Simulation summary

r²SCAN+rVV10 gives N2O on clean Ge(100)-p(2×2) with buckled dimers (molecular adsorption, coverage 0.78 nm⁻²) (remark: at best metastable, as a reacted form is lower in r2SCAN+rVV10) a shortest nonbonded distance from adsorbate N to surface Ge of 2.94 Å, a largest change in N-O bond length on adsorption of -0.003 Å and a largest change in N-N bond length on adsorption of 0.002 Å. r²SCAN+rVV10 predicts that NO on H-terminated Si0.5Ge0.5(100)-(2×1), with one H per dimer atom (molecular adsorption, coverage 0.82 nm⁻²) (remark: one random arrangement of the alloy; at best metastable, as a reacted form is lower in r2SCAN+rVV10) has a shortest nonbonded distance from adsorbate N to surface Ge of 3.02 Å and a largest change in N-O bond length on adsorption of 0.006 Å.